L12 PtNi$_{3}$ | BEEF-vdW | total magnetic moment per atom 0.6 μB/atom; vs measured: saturation moment per atom = 0.415 μB (Cu3Au type, 0 K, ordered state)
FeCuN [P4/nmm], at 4 GPa | LDA | total magnetic moment per atom 0.8 μB/atom
CaHg3F8 [Pm-3m] | LDA | speed of sound (shear waves, polycrystal) 1.908 km/s | Debye temperature derived from elastic moduli 270.1 K
LiSr$_{2}$AgO$_{4}$ [P4/mmm], uniaxial [001] strain of +3% | PBEsol | calculated bandgap energy 0.7 eV